Calculated properties

Te-substitutional C in freestanding ML GaTe was studied in r2SCAN+rVV10 (remark: such values missed their lab check), where its transition level above valence band (+1/0) equals -0.26 eV, its transition level below conduction band (+1/0) equals 2.10 eV, its transition level relative to the vacuum level (+1/0) equals -5.79 eV, its transition level above valence band (0/-1) equals 0.85 eV, its transition level below conduction band (0/-1) equals 1.00 eV and its transition level relative to the vacuum level (0/-1) equals -4.69 eV.
P on Si's site next to interstitial H in β-Si3N4 [P63/m] (net spin 0 μB at charge +2 and 1 μB at charge +1, in a metastable form at charge +1) was studied in DD-r2SCAN (remark: one charge is never the lowest (negative U); the pair isn't bound at some charges), where its transition level above valence band (+2/+1) equals 4.72 eV and its transition level below conduction band (+2/+1) equals 2.23 eV.